r2SCAN+rVV10 predicts that the reaction Si2H6(g) → SiH3* + SiH3* (dissociative adsorption; SiH3 goes to the In atom and SiH3 to the P atom) at two top atoms that surface each other across a trough (bare In and bare P) on bare (110) face of InP (1.47 nm² supercell) has a post-reaction bond distance R(Si-In) of the newly formed bond of 2.60 angstrom and a post-reaction bond distance R(Si-P) of the newly formed bond of 2.24 angstrom.